Crystal; Symmetry; Theory; Result
Al2SnO4; Ama2; DFT-r2SCAN; "average potential for lithium uptake down to 1.5 V 2.20 V; capacity for lithium uptake on discharge to 1.5 V 226 mAh/g; volume change on Li uptake down to 1.5 V 1 %; proportion of total capacity available from complete Sn reduction 100 %"
MgCrF6; R-3; r2SCAN+U; "average potential for lithium uptake down to 1.5 V 3.02 V; capacity for lithium uptake on discharge to 1.5 V 563 mAh/g; volume change on Li uptake down to 1.5 V 13 %"
Mg2FeO4; Cmmm, No. 65; r2SCAN+U; "average potential for lithium uptake down to 1.5 V 2.29 V; capacity for lithium uptake on discharge to 1.5 V 398 mAh/g; volume change on Li uptake down to 1.5 V 27 %; proportion of total capacity available from complete Fe reduction 100 %"
ZnSn2O5; Cmcm, No. 63; DFT-r2SCAN; "average potential for lithium uptake down to 1.5 V 1.98 V; capacity for lithium uptake on discharge to 1.5 V 187 mAh/g; volume change on Li uptake down to 1.5 V 19 %; proportion of total capacity available from complete Sn reduction 100 %"